Calculated properties

crystal & system & functional & remark & solution energy at the lowest site (from the free gas, negative if bound, median over 5 cells) [eV] \\
\hline
amorphous phase of TiSi$_2$O$_6$ & one Xe atom & PBE0-D3(BJ) on r2SCAN+rVV10 geometries & not checked against measurements; a learned potential made the glass; in some cells counted from a lower form of the glass & -0.23 \\
amorphous phase of ZrSiO$_4$ & one Kr atom & rev-vdW-DF2 on r2SCAN+rVV10 geometries & not checked against measurements; a learned potential made the glass & 0.60 \\